Calculated properties

Task: estimate the r²SCAN result for the Zr-Pt-Cu compound Zr4PtCu in Cmmm.
Answer: imaginary part of the interband dielectric function at 3 eV 11 and imaginary part of the interband dielectric function at 5 eV 10

Q: What does r²SCAN give for the lanthanum palladium aluminum germanide LaPdAlGe2 in I-4m2?
A: The imaginary part of the interband dielectric function at 3 eV is 16 and the imaginary part of the interband dielectric function at 5 eV is 10.

Q: What does r²SCAN give for the calcium palladium platinum germanide Ca2Pd3PtGe4 in P-4m2?
A: The imaginary part of the interband dielectric function at 3 eV is 4.6 and the imaginary part of the interband dielectric function at 5 eV is 7.3.

Task: estimate the r²SCAN result for the W-Rh-Pt compound W2RhPt5 in Amm2.
Answer: imaginary part of the interband dielectric function at 0.5 eV 62, imaginary part of the interband dielectric function at 0.75 eV 65, imaginary part of the interband dielectric function at 1 eV 42, imaginary part of the interband dielectric function at 1.25 eV 47, imaginary part of the interband dielectric function at 1.5 eV 37 and imaginary part of the interband dielectric function at 2 eV 35

Task: estimate the r²SCAN result for Ca2Ru2C3 in P21/c.
Answer: imaginary part of the interband dielectric function at 3 eV 13 and imaginary part of the interband dielectric function at 5 eV 7.3

Task: estimate the r²SCAN result for Sr2Cu4AsP3 in P-4m2.
Answer: imaginary part of the interband dielectric function at 3 eV 12 and imaginary part of the interband dielectric function at 5 eV 8.9

Q: What does r²SCAN give for Y8SiSe3S4 in R-3m?
A: The imaginary part of the interband dielectric function at 0.5 eV is 52, the imaginary part of the interband dielectric function at 0.75 eV is 37, the imaginary part of the interband dielectric function at 1 eV is 13, the imaginary part of the interband dielectric function at 1.25 eV is 6.3, the imaginary part of the interband dielectric function at 1.5 eV is 4.6 and the imaginary part of the interband dielectric function at 2 eV is 3.5.

Q: What does r²SCAN give for the calcium manganese arsenide CaMnAs2 in P4/nmm?
A: The imaginary part of the interband dielectric function at 3 eV is 9.0 and the imaginary part of the interband dielectric function at 5 eV is 9.0.